Calculated properties

Compound  Space group  System  Method  Mean isomer shift against a source of ¹⁸⁹Ir [mm/s]
Os7Er4Ge6  #229  189Os nuclear gamma resonance (NGR) spectrum  DFT-r2SCAN  0.08
Os3ScB4  #63  189Os nuclear gamma resonance (NGR) spectrum  DFT-r2SCAN  0.05
Be8Os3Ta  #156  189Os nuclear gamma resonance (NGR) spectrum  DFT-r2SCAN  -0.07